Formula  Space group  System  Functional  Remark  Result
MgTiB4  P6/mmm  -  LDA  -  density of states N(E) averaged over approximately EF ± 0.4 eV 0.160 states/eV per atom
TaMoS2Se2  P3m1  neutral Se antisite on the Mo site (SeMo), supercell of 24 atoms  vdW-DF-cx  -  density of states N(E) averaged over approximately EF ± 0.4 eV 0.502 states/eV per atom
Hf2NbTaTiC5  Imm2  -  PBEsol  -  density of states N(E) averaged over approximately EF ± 0.4 eV 0.264 states/eV per atom; E_mix (ref. Hf2NbTi2C5 and Hf2NbTa2C5, both Imm2) -18.75 meV per atom
Pb3SiC2  -  F substituting for C (4-fold site) in a sheet, 1 in 8  PBE  doubtful  density of states N(E) averaged over approximately EF ± 0.4 eV 0.318 states/eV per atom